First-principles data

At the r²SCAN shifted to the HSE06 gap level, AgNO3 (silver(I) nitrate) (R3c) shows an ordinary refractive index at 589 nm of 2.03 and a RI at 589 nm (along c) of 1.63. Measurements on AgNO3 (Pbca) find a refractive index of 1.729 (at 589 nm).

At the DFT (r2SCAN) level, BaMgIn6 (P4/mmm) shows a ρλ product along the least favorable axis of 37.3 ×10⁻¹⁶ Ω m².